RPBE on r²SCAN geometries run on tantalum hemicarbide (Ta2C) (P-3m1), Re impurity, element-rich limits at μ_i = μ_i(pure element) or where a vacancy formation energy reaches zero, other compounds neglected (remark: the same calculation in r2SCAN missed its lab check; this route is in doubt) finished: equilibrium activation energy Q for diffusion via Ta vacancies in the Ta-rich limit, measured from its lowest-energy site = 8.70 eV, Q (V_Ta mechanism, equilibrium, C-rich, from the most stable site) = 7.71 eV